NH3* on m-HfO2(001) fluorinated with 7.6 bridging F per nm², molecularly adsorbed at 0.95 per nm² by HSE06-D3//r2SCAN+rVV10 (remark: not checked against measurements; one of several forms of this termination; the surface is metastable, as it has a lower form) => electronic adsorption energy ΔE_ads, exothermic negative -1.53 eV
gas-phase dissociative ionization e⁻ + GeF4(NHMe2) → GeF3(NHMe2) + F⁺ + 2 e⁻ by r2SCAN-D4//ωB97X-D3(BJ) (remark: not checked against measurements) => 0 K thermochemical limit for the reaction 22.74 eV
an As dangling bond (backed by one As, one Ga and one In) near the interface of Al2O3 on As-terminated In0.5Ga0.5As(001), 1.4 Å into the In0.5Ga0.5As from interface 2, the lower As-terminated (001) face of In0.5Ga0.5As against Al2O3, total charge 0, reaction: As• + H2 → As-H + H by HSE06 (remark: one path at one site in one model; the dangling bond's spin starts on another atom; the released atom ends up bonded, not free; the end is hardly a minimum; not checked against measurements) => EFS − E(DB⁰) − E(H2, gas) 0.46 eV
chlorine substituting for oxygen in amorphous indium gallium zinc oxide (In:Ga:Zn = 4:1:1), at the oxygen site with four indium nearest neighbours at 2.12, 2.15, 2.17 and 2.20 Å prior to defect formation by HSE06 (relaxed in HSE06) (remark: a learned potential made the glass; not checked against measurements; one site in one model) => energy change on filling the oxygen vacancy from ½Cl2 (charge 0 before and +1 after, Fermi level at the conduction band edge, negative if favourable) -1.48 eV, energy change on filling the oxygen vacancy from ½Cl2 (charge +2 before and +1 after, Fermi level at the conduction band edge, negative if favourable) -0.36 eV
monoclinic ZrO2(-111), hydroxylated (4.5 bridging OH per nm²), reaction Ru(tmm)(CO)3 → Ru(tmm)(CO)2* + CO (Ru(tmm)(CO)3 = tricarbonyl(trimethylenemethane)ruthenium) at a full inhibitor layer of (dimethylamino)trimethylsilane (bound by SiMe3(NMe2) + H* → SiC3H9* + C2H7N; 3.0 per nm²), less one molecule per cell,, 1.33 nm² supercell, gas pressure 10 Pa by transition-state theory on HSE06-D3(BJ)//r2SCAN+rVV10 (remark: not checked against measurements; an unconfirmed saddle; with estimated vibrations) => log10 of the net rate per site in s⁻¹ at 150 °C, ignoring competing reactions -13.4, log10 of the net rate per site in s⁻¹ at 250 °C, ignoring competing reactions -11.0, log10 of the net rate per site in s⁻¹ at 350 °C, ignoring competing reactions -9.3
the coincidence interface of Mo(110) with N-terminated TiN(111), matched at 14:13 surface cells, rotated by 0.8°, TiN strained by 0.2% and -2.7% by r2SCAN (remark: this method missed its lab check; an idealized interface) => work of adhesion (W_adh) 4.75 J m⁻², separation energy of the interface, with interfacial atoms staying on their original sides 5.24 J m⁻²
YPtSn (Pnma, #62), short axis b, intermediate axis a, long axis c by r2SCAN => unit-cell parameter a 7.215 Å, length of lattice vector b 4.546 Å, cell parameter along the c axis 7.991 Å
SiCl2OC(CH3)(CHC(CH3)(O))_ads → acac_ads + SiCl2_ads on IrSi(011) (Si termination, b < a < c), acac: acetylacetonate by RPBE//rev-vdW-DF2 => activation energy from the adsorbed reactant 0.89 eV
uncovered (111) face of copper, O atom (bonded to H and O) of intact adsorbed H2O2, surface coverage 1.14 nm⁻² by r2SCAN ΔSCF on r2SCAN+rVV10 geometries (remark: not checked against measurements; at best metastable, as a reacted form is lower) => ΔBE(O 1s) vs. O bonded to H and O in H2O2(g), adsorbate-free work function added -3.96 eV, initial-state part of the O 1s shift (relative to O bonded to H and O in gaseous H2O2, after adding the adsorbate-free surface's work function) 0.68 eV, final-state (screening) part of the O 1s shift (relative to O bonded to H and O in gaseous H2O2, after adding the adsorbate-free surface's work function) -4.64 eV
aqueous conversion of [Zn(C6H5O2)(H2O)4]⁺ (octahedral, singlet, ligand bound by 1 phenolic O and 1 phenolic OH, protonated at coordinated phenolic O) to [Zn(C6H5O2)(H2O)5]⁺ (octahedral, singlet, ligand bound by 1 phenolic O, protonated at phenolic O), balanced by liquid water; ligand, in any protonation state: catecholate by PBE0-D3(BJ)/SMD//B3LYP-D4 with no outer waters (remark: not checked against measurements) => standard Gibbs free energy change at 25 °C 13.4 kJ/mol
the reaction CH2NH2* → CHNH2* + H* on Sc/Si-terminated ScSi(010) (axes c < a < b) by r2SCAN+rVV10//rev-vdW-DF2 (remark: the same calculation in rev-vdW-DF2 missed its lab check) => activation energy from the adsorbed reactant 1.76 eV
wurtzite Al0.75Sc0.25N with Hf on 12.5% of the cation sites and compensating vacancies on 4.17% of the cation sites, stress-free, one quasi-random Al28Sc12Hf6N48 cell, single domain by HSE06 (remark: the same calculation in r2SCAN+rVV10 missed its lab check) => piezoelectric strain constant d33 29.2 pm/V, piezoelectric strain constant d31 -9.6 pm/V, piezoelectric strain constant d15 -1.3 pm/V, thin-film piezoelectric coefficient d33,f along c, substrate-clamped 16.44 pm/V
3C-SiC (F-43m) with Sb on 3.7% of the Si sites (1.8×10²¹ cm⁻³), periodic array of neutral dopants, at the undoped r2SCAN lattice by r2SCAN (remark: not checked against measurements) => change in Fermi level penetration into the conduction band caused by the spin–orbit interaction (undoped host, rigid-band model, matched electron concentration) 0.000 eV
water attack on cluster-modeled GeSn (GeH3-SnH3) with Ge-Sn bond rupture in aqueous solution, direct pathway with no adduct intermediate, in pure water, 3 extra water molecules treated explicitly by r2SCAN-D4/SMD//B3LYP-D4 (remark: this method missed its lab check; no saddle was found, so a constrained structure stands in for it; a structure keeps a stray imaginary mode) => free energy of activation for step 1 (Ge-Sn bond rupture with Ge-O bond formation) relative to the separate reactants at 25 °C 129.4 kJ/mol
OH-terminated amorphous SiO2 (4.1 OH nm⁻²), MoO2Br2 adsorbed on a full inhibitor layer of (dimethylamino)trimethylsilane (bound by SiMe3(NMe2) + H* → SiC3H9* + C2H7N; 2.8 per nm²), less one molecule per cell,, 1.45 nm² supercell, gas pressure 10 Pa by transition-state theory on ωB97M-V//r2SCAN+rVV10 (remark: not checked against measurements; one patch of a glass that a learned potential made; the slab has a lower form; with estimated vibrations) => log10 θeq of the intact molecule at 400 °C, neglecting reactions -9.7
gas-phase dissociative electron attachment e⁻ + Hdmae → NMe2 + CH2CH2OH⁻, parent molecule: 2-dimethylaminoethanol by CCSD(T)//ωB97X-D3(BJ) (remark: not checked against measurements) => 0 K thermochemical limit for the reaction 2.80 eV
titanium trialuminide (TiAl3) (I4/mmm, #139), ruthenium substitutional on aluminum, most favorable crystallographically distinct site, rich conditions limited only by the pure elements or spontaneous vacancies, no other intermetallics or compounds included by PBEsol on r2SCAN geometries (remark: not checked against measurements) => solution energy of Ru under Ti-rich conditions, relative to bulk Ru -0.10 eV, solution energy of Ru under Al-rich conditions, relative to bulk Ru 0.44 eV
isolated neutral Cl–Sn atom pair, lowest-lying electronic state obtained by scalar-relativistic r2SCAN => E(HOMO) at a distance of 1.2 Å -2.91 eV, E(HOMO) at a distance of 1.3 Å -2.94 eV, E(HOMO) at a distance of 1.4 Å -2.99 eV, E(HOMO) at a distance of 1.5 Å -3.06 eV, E(HOMO) at a distance of 1.6 Å -3.16 eV, E(HOMO) at a distance of 1.8 Å -3.43 eV
beta-silicon nitride (P63/m, #176), carbon-carbon pair (C_{N}–C_{Si}), charge 0, spin 1/2, on the N site with 3 Si at a mean 1.73 Å, about Cs symmetry, nucleus: N with 3 Si at 1.73 to 1.74 Å, 2.85 Å from the atom with the most spin, mean of 2 alike by r2SCAN on HSE06 geometries (remark: in a test radical the isotropic part was over 25% off the all-electron value) => isotropic hyperfine parameter A_iso of ¹⁴N 7.25 MHz, ¹⁴N dipolar HFCC A_dip (A∥ = A_iso + 2A_dip) 3.20 MHz
a-HfO2 on a-In2O3, Hf atom (bonded to 6 O at 1.96 to 2.47 Å; 3.4 Å from the defect's centre; 1.0 Å into the amorphous HfO2 from the interface) at an O vacancy with added NH (charge +2; 1.3 Å into the amorphous In2O3 from the interface) in a stack by PBEsol ΔSCF on HSE06 geometries (remark: atoms' shifts narrowly missed their lab check; one small model of the interface; includes a wider rearrangement of the stack; the frozen core made Hf's shifts 21% too large in test molecules) => Hf 4f core-electron binding energy shift (ΔCEBE), zeroed at the interior average of the amorphous HfO2 film without the defect 0.06 eV, hafnium 4f chemical shift excluding final-state screening, referred to the average photoemission line inside the amorphous HfO2 film without the defect 0.14 eV, final-state shift ΔEFS(Hf 4f) vs. the mean line inside a-HfO2 without the defect -0.08 eV
diamond-cubic germanium (Fd-3m, #227), phosphorus interstitial defect, charge state +1, free-carrier scattering neglected, defect concentration 1 × 10²⁰ cm⁻³ by r2SCAN + T-matrix and Boltzmann transport (remark: this method missed its lab check on dopants that give free carriers) => 200 K lattice thermal conductivity 26.0 W/(m K), 400 K lattice thermal conductivity 17.6 W/(m K), 600 K lattice thermal conductivity 13.4 W/(m K)
the gas-phase dissociative electron attachment e⁻ + AlMe2(NHtBu) → AlMe(NHtBu) + CH3⁻ by PBE0-D3(BJ)//ωB97X-D3(BJ) (remark: not checked against measurements) => 0 K thermochemical limit for the reaction 3.46 eV
gaseous FeCl2(CO)4, name: tetracarbonyldichloroiron by B2GP-PLYP-D3(BJ)//ωB97X-D3(BJ) (remark: not checked against measurements) => vertical ionization potential 9.09 eV, adiabatic ionization energy (AIE) 9.03 eV, EA_ad 2.64 eV, vertical detachment energy of the anion 3.50 eV
amorphous Al2O3 with a surface OH density of 7.2 nm⁻², Si atom (in C3H9Si; bonded to 3 C, and to O of the surface) of reacted SiMe3Cl (split into C3H9Si (on O) and Cl (with no bond to the surface)), surface coverage 0.90 nm⁻² by r2SCAN+rVV10 (remark: one small patch, and a learned potential made the glass; the surface is metastable, as it has a lower form; other products may be lower) => smallest bond length d(Si–C) 1.86 Å, longest Si–C bond 1.87 Å, bond length between adsorbate Si and surface O 1.64 Å, vertical distance above the highest heavy atom of the adsorbate-free surface 1.2 Å
association complex formed by WCl5 and Zn(C2H5)2 in the gas phase before they exchange ligands to yield W(C2H5)Cl4 and Zn(C2H5)Cl, doublet state by ωB97X-D3(BJ) => entropy difference ΔS vs. free reactants (298 K, 1 bar) -170.4 J/(mol K), Hirshfeld fragment charge (first reactant) 0.16 e, net spin population (α − β) on the first reactant moiety 0.99
gaseous Si(NsBu2), name: (di-sec-butylamido)silicon by binary-encounter-Bethe (BEB) theory on Hartree-Fock orbitals with an ωB97M-V threshold (remark: not checked against measurements) => total electron ionization (EI) cross-section maximum 26.7 Å², electron impact energy at maximum σ_ion 71 eV
Ta (Im-3m), free-standing 1.16 nm thick (100) film, 7 atomic layers by PBEsol on rescaled r2SCAN geometries (remark: not checked against measurements) => energy per atom relative to the bulk crystal at 0 K 0.541 eV/atom, surface excess energy based on nominal area at 0 K 2.81 J m⁻²
a-InGaZnO (In:Ga:Zn = 1:3:2), 12 In atoms, quenched structure 2, no defects by r2SCAN (remark: such values missed their lab check, which had only other elements; a learned potential made the glass) => avg. ¹¹⁵In QCC magnitude (C_Q, all sites) 208 MHz, ¹¹⁵In QCC C_Q (mean magnitude over the 6 atoms with an oxygen coordination number of 5) 221 MHz, ¹¹⁵In QCC C_Q (mean magnitude over the 6 atoms with an oxygen coordination number of 6) 194 MHz
wurtzite Al0.67Sc0.33N(0001) capacitor with short-circuited Pt(111) electrodes, 8 cation planes thick, ordered alloy with zigzag chains of the rarer cation, fcc Pt strained to fit the film, abrupt single-domain model, with Al in place of all the outermost cations at its top interface, polarized toward the top interface by LDA on r2SCAN+rVV10 geometries (remark: not checked against measurements) => change in electron barrier height at the top interface relative to the stoichiometric interface -0.30 eV
interstitial H in amorphous Ga-Zn-O with an Ga/Zn atomic ratio of 1/1, S1 (162-atom structural model) by r2SCAN (remark: a learned potential made the glass; the activation energy is too high, to judge by measurements) => percolation barrier for migration, referenced to the deepest site, charge +1 1.22 eV
extra Pb atom in fluorosilicate glass (SiOF) with 7% F, charge q = +2, EF − E_VBM = Eg/2, mean of the per-cell minimum-energy sites by DD-PBE0 on r2SCAN geometries (remark: not checked against measurements; the glass is a bond-switching model) => E_sol (ref. free Pb atom) -1.27 eV
amorphous In-Ga-Zn oxide (In:Ga:Zn = 2:1:2), metal atom (of those within 4 Å) whose 1s level changes most at interstitial H (charge +1) by r2SCAN (remark: such values missed their lab check; a learned potential made the glass; some sites aren't minima in HSE06; some sites include a lasting rearrangement of the glass) => mean abs(C_Q) of ⁶⁷Zn for 7 sites with Zn as that atom 21.3 MHz, min abs(C_Q) of ⁶⁷Zn over 7 sites where the atom is Zn 11.7 MHz, 7-site maximum of the magnitude of C_Q = eQV_zz/h for Zn-67 where the atom in question is Zn 27.4 MHz, variability (1 SD) in the magnitude of the ⁶⁷Zn QCC (C_Q) across 7 Zn-occupied sites 6.3 MHz